Calculated properties

## Bi at the Σ13 (510)[001] symmetric tilt grain boundary in bcc Mo, one solute atom per 0.76 nm²
r²SCAN results
remark: not checked against measurements
free-surface segregation energy from a substitutional site in bulk Mo (negative if bound) (solute at its most stable site on either fracture surface): -4.76 eV